Simulation summary

compound; theory; interfacial spacing d [Å]
Ba(110)–Li-terminated LiAlO2(101) (γ-LiAlO2 type) interface; r2SCAN+rVV10; 1.58
Cr(110)–ZnWO4(010) (wolframite type) interface; r2SCAN+rVV10; 1.27
Mo(110)–HfO2(210) (polar orthorhombic hafnia structure) interface; r2SCAN+rVV10; 1.50
Rh(001)–ZnGa2O4(001) (spinel type) interface; r2SCAN+rVV10; 1.82
Ce(001)–CaF2(111) (fluorite type) interface; r2SCAN+rVV10; 2.55
Ti(0001)–LaScO3(010) (orthorhombic perovskite type) interface; r2SCAN+rVV10; 1.23
Cr(110)–HfO2(101) (tetragonal zirconia structure) interface; r2SCAN+rVV10; 1.20
Mo(110) on TiC(110) (rock salt structure); r2SCAN+rVV10; 1.49
Sb(0001)–Sc2Si2O7(110) (thortveitite type) interface; r2SCAN+rVV10; 2.58
Ru(0001)–BaO(001) (rock salt type) interface; r2SCAN+rVV10; 2.29
Re(0001)–SnO2(110) (rutile type) interface; r2SCAN+rVV10; 1.80
Ni(111)–WO3(001) (monoclinic tungsten trioxide type) interface; r2SCAN+rVV10; 1.37
Ir(001)–Zr-terminated SrZrO3(101) (orthorhombic perovskite type) interface; r2SCAN+rVV10; 2.07
Pt(111) on CdF2(110) (fluorite structure); r2SCAN+rVV10; 2.28
Sn(100)–YVO4(100) (zircon type) interface; r2SCAN+rVV10; 2.28
CuZn(110)–Y2O3(110) (bixbyite type) interface; r2SCAN+rVV10; 2.29
TiN(001) on SrO(110) (rock salt structure); r2SCAN+rVV10; 2.10
Rh(001)–KCl(001) (rock salt type) interface; r2SCAN+rVV10; 2.20
W(110)–Ga2O3(0001) (corundum structure) interface; r2SCAN+rVV10; 2.02
Pt(001)–LiF(001) (rock salt type) interface; r2SCAN+rVV10; 2.85
Au(001)–BaO(110) (rock salt type) interface; r2SCAN+rVV10; 2.68
Ir(111)–ZrO2(111) (baddeleyite structure) interface; r2SCAN+rVV10; 1.87
Rh(111) on TiO2(110) (rutile structure); r2SCAN+rVV10; 1.79
Zn(0001)–SrHfO3(001) (orthorhombic perovskite type) interface; r2SCAN+rVV10; 2.42